Calculated properties

Formula	Space group	Theory	Mean atomic volume [Å3/atom]
Ag3AlP2	Pm	r²SCAN+rVV10	18
Na8CdIn6TiS16	P2/m	HSE06 hybrid DFT	21
YNi2C2	Cm	r2SCAN meta-GGA	12
CuSnP	P3m1	r²SCAN+rVV10	19
Cd3Ti5N4	#194	r2SCAN meta-GGA	13
Fe6In7GaO21	P63/m	r²SCAN+U	12
Mn2VS4	P21/m	r²SCAN+rVV10	17
HfFe	#221	r2SCAN meta-GGA	15